Calculated properties

With r2SCAN+rVV10, we obtain for NbHTe2 (R3m) a calculated minimum direct energy gap of 1.67 eV and a calculated energy gap including spin-orbit interaction of 1.13 eV.

With HSE06 hybrid DFT, we obtain for Mg4B6O13 (I-43m) a calculated minimum direct energy gap of 6.96 eV and a calculated energy gap including spin-orbit interaction of 6.74 eV.

Calculations on Mg2Pb (Fm-3m) with HSE06 hybrid DFT yield a calculated minimum direct energy gap of 0.64 eV and a calculated energy gap including spin-orbit interaction of 0.00 eV.

Calculations on MnNBr3 (C2/m) with HSE06 hybrid DFT yield a calculated minimum direct energy gap of 1.60 eV.

Calculations on CuCd2F8 (C2/m) with HSE06 hybrid DFT yield a calculated minimum direct energy gap of 0.97 eV.

Calculations on LiCuPuSe3 (Cmcm) with HSE06 hybrid DFT yield a calculated minimum direct energy gap of 0.82 eV.

Calculations on Na2MgCrF7 (Imma) with HSE06 hybrid DFT yield a calculated minimum direct energy gap of 5.95 eV.

Calculations on CsAgCu2Br4 (I222) with HSE06 hybrid DFT yield a calculated minimum direct energy gap of 3.91 eV and a calculated energy gap including spin-orbit interaction of 3.32 eV.

Calculations on BaYCo4O7 (Cmc21) with HSE06 hybrid DFT yield a calculated minimum direct energy gap of 2.17 eV.

With HSE06 hybrid DFT, we obtain for Na5HF4 (R-3m) a calculated minimum direct energy gap of 6.56 eV and a calculated energy gap including spin-orbit interaction of 4.84 eV.

With HSE06 hybrid DFT, we obtain for Ac2NpO6 (Pnnm) a calculated minimum direct energy gap of 4.09 eV.

With HSE06 hybrid DFT, we obtain for Rb2Se (Pnma) a calculated minimum direct energy gap of 2.74 eV and a calculated energy gap including spin-orbit interaction of 2.69 eV.

With GW (G0W0@r2SCAN), we obtain for alpha-SrSiO3 (C2/c) a calculated minimum direct energy gap of 7.90 eV, a Z_VBM of 0.80, a quasiparticle residue at the bottom of the conduction band of 0.87, a calculated energy gap including spin-orbit interaction of 7.85 eV and a calculated direct gap Eg,dir with spin-orbit coupling included of 7.90 eV.

With HSE06 hybrid DFT, we obtain for Cs2PbBrCl3 (I4mm) a calculated minimum direct energy gap of 3.26 eV, a calculated energy gap including spin-orbit interaction of 2.34 eV and a calculated direct gap Eg,dir with spin-orbit coupling included of 2.34 eV.

With HSE06 hybrid DFT, we obtain for Y2(SO4)3 (R-3c) a calculated minimum direct energy gap of 7.79 eV and a calculated energy gap including spin-orbit interaction of 7.79 eV.

Calculations on KEr2CuSe4 (Cmcm) with HSE06 hybrid DFT (remark: 4f levels left out) yield a calculated minimum direct energy gap of 1.97 eV.

In experiments on SbAsS3 (amorphous), the optical gap is 1.87 eV (film, 298 K, indirect allowed Tauc fit, after 532 nm laser illumination, optical transmission). Calculations on SbAsS3 (Pnma) with HSE06 hybrid DFT yield a calculated minimum direct energy gap of 2.02 eV, a calculated energy gap including spin-orbit interaction of 1.87 eV and a calculated direct gap Eg,dir with spin-orbit coupling included of 1.98 eV.

With HSE06 hybrid DFT, we obtain for Rb2PtBr2F4 (I4/mmm) a calculated minimum direct energy gap of 2.75 eV, a calculated energy gap including spin-orbit interaction of 2.57 eV and a calculated direct gap Eg,dir with spin-orbit coupling included of 2.57 eV.

Calculations on RaSc2Si3O10 (P21/m) with r2SCAN meta-GGA yield a calculated minimum direct energy gap of 5.47 eV and a calculated energy gap including spin-orbit interaction of 5.36 eV.

With r2SCAN meta-GGA, we obtain for P4ON6 (Pc) a calculated minimum direct energy gap of 5.13 eV.

Calculations on Li2EuGeSe3S (Cm) with HSE06 hybrid DFT yield a calculated minimum direct energy gap of 1.96 eV.

With r2SCAN+rVV10, we obtain for K2ReOCl5 (Pnma) a calculated minimum direct energy gap of 1.03 eV and a calculated energy gap including spin-orbit interaction of 0.98 eV.

With HSE06 hybrid DFT, we obtain for Na2CuSiS4 (I-4) a calculated minimum direct energy gap of 1.84 eV.

With HSE06 hybrid DFT, we obtain for KGdO2 (R-3m) a calculated minimum direct energy gap of 5.42 eV.